Simulation summary

chlorine-passivated Si₀.₅Ge₀.₅(100)-2×1 surface (one Cl on each dimer atom), surface Cl atom (bonded to Ga of the adsorbate; 0.7 Å below the adsorbate-free surface's top heavy atom) beside reacted GaMe3 (split into C2H6ClGa (with Cl from the slab, on Cl) and CH3 (on Ge)), adsorbed at a surface density of 0.82 × 10¹⁴ per cm² by r2SCAN+rVV10 (remark: one random arrangement of the alloy; other products may be lower) → bond length Cl-Ga (to the adsorbate) 2.27 Å